{"formula": "(100) BaAg2SiSe2Te2 surface", "sg": "C2, monoclinic", "case": "thickness t = 11.0 Å", "xc": "GGA-PBEsol", "remark": "doubtful: the cells may differ in a second way, such as a distortion that only some of them made, so their differences needn't come from the stated change", "EA [eV]": 3.90}
{"formula": "InAl3As2Sb2", "sg": "P3m1", "case": "(11-20) surface, 10.6 Å film", "xc": "SCAN", "EA [eV]": 3.89}
{"formula": "In2TeS4", "sg": "I4/m", "case": "(100) surface, 7.3 Å film", "xc": "r²SCAN", "EA [eV]": 4.08}
{"formula": "calcium magnesium selenide (Ca2MgSe3)", "sg": "Immm, orthorhombic", "case": "(100)-oriented surface, thickness t = 8.1 Å", "xc": "HSE06", "EA [eV]": 2.89}
{"formula": "lithium aluminum oxide (LiAlO2)", "sg": "I4_1/amd, tetragonal", "case": "(110)-oriented surface, thickness t = 9.6 Å", "xc": "HSE06", "EA [eV]": 1.53}
{"formula": "carbon (C)", "sg": "Fd-3m, cubic", "case": "(111)-oriented surface, 10.3 Å film with H-terminated surfaces", "xc": "r²SCAN", "EA [eV]": 0.41}
{"formula": "lithium barium copper phosphide (LiBa2CuP2)", "sg": "P-6m2, hexagonal", "case": "(11-20)-oriented surface, thickness t = 6.4 Å", "xc": "HLE16", "EA [eV]": 1.99}
{"formula": "(010) Bi2InS4I surface", "sg": "C2/m, monoclinic", "case": "thickness t = 9.8 Å", "xc": "HISS+SOC", "EA [eV]": 4.31}
{"formula": "AuAlS2", "sg": "P2/c", "case": "(110) surface, 12.6 Å film", "xc": "HISS", "EA [eV]": 4.90}
{"formula": "Li2Ta3N5", "sg": "C2/m", "case": "(110) surface, 7.7 Å film", "xc": "HSE06", "EA [eV]": 2.70}
{"formula": "GeSbTe3", "sg": "R-3, rhombohedral", "case": "two-dimensional (2D) nanosheet, 2L", "xc": "rVV10", "EA [eV]": 4.67}
{"formula": "(001) monoclinic lead selenate surface", "case": "thickness t = 3.5 Å", "xc": "GGA-PBEsol", "EA [eV]": 3.46}
{"formula": "(110) ordered MgSe0.5Te0.5 surface", "sg": "P4/mmm, tetragonal", "case": "thickness t = 14.3 Å", "xc": "HSE06", "EA [eV]": 3.84}
{"formula": "indium phosphide (InP)", "case": "(110)-oriented slab, about 10 Å thick, with nitrogen in place of the outermost phosphorus", "xc": "LDA", "EA [eV]": 4.96}
{"formula": "(010) ordered In0.5Al0.5N surface", "sg": "Pna2_1, orthorhombic", "case": "thickness t = 13.3 Å", "xc": "GGA-PBEsol", "EA [eV]": 4.31}
{"formula": "(010) CdBiS2Cl surface", "sg": "C2/m, monoclinic", "case": "thickness t = 7.9 Å", "xc": "r²SCAN", "EA [eV]": 4.02}